Y2NiPdAs2 [Pmc21], +0.8% uniaxial deformation along [010] by PET-OMAD-S (machine-learned potential) -> strain energy per atom 0.544 meV/atom, uniaxial stress σ (positive in tension) 1.157 GPa
Nb4W2Mo3 [P-3m1], -0.5% isotropic strain within the (0001) plane by PBEsol -> strain energy per atom 0.959 meV/atom, mean in-plane stress (negative in compression) -1.591 GPa
IrAl2 [Fm-3m], +2% uniaxial deformation along [111] by CHGNet 0.3.0 (machine-learned potential) -> strain energy per atom 0.439 meV/atom, uniaxial stress σ (positive in tension) 0.549 GPa
GeSiO4 [P-421m], -1.6% isotropic strain within the (100) plane by rigid-ion Morse (force field) -> strain energy per atom 8.470 meV/atom, mean in-plane stress (negative in compression) -9.711 GPa
Cd3CaO4 [Cmmm], -0.5% isotropic strain within the (001) plane by PBEsol -> strain energy per atom 0.513 meV/atom, mean in-plane stress (negative in compression) -1.078 GPa
B20 CoSi, +2% uniaxial deformation along [111] by MACE-MPA-0 (machine-learned potential) -> strain energy per atom 4.434 meV/atom, uniaxial stress σ (positive in tension) 6.504 GPa
TiRh7 [Fm-3m], -2% isotropic strain within the (110) plane by r2SCAN (remark: doubtful) -> strain energy per atom 20.47 meV/atom
Li2PtH6 [Fm-3m], +2% uniaxial deformation along [110] by r2SCAN -> strain energy per atom 0.529 meV/atom, uniaxial stress σ (positive in tension) 1.244 GPa
Ag2SnCl6 [R-3], -1% isotropic strain within the (0001) plane by PET-OMAD-S+D3(BJ) (machine-learned potential) -> strain energy per atom 0.882 meV/atom, mean in-plane stress (negative in compression) -0.628 GPa
Sc3InAl2N6 [Amm2], -2.4% uniaxial deformation along [010] by PET-OMAD-S (machine-learned potential) -> strain energy per atom 5.850 meV/atom, uniaxial stress σ (positive in tension) -7.795 GPa
Sc6TeSe [Amm2], +3% isotropic strain within the (001) plane by PBEsol -> strain energy per atom 17.99 meV/atom, mean in-plane stress (negative in compression) 4.133 GPa
VPd5 [Cmmm], -1.6% isotropic strain within the (100) plane by PET-OMat-S (machine-learned potential) -> strain energy per atom 5.141 meV/atom, mean in-plane stress (negative in compression) -3.606 GPa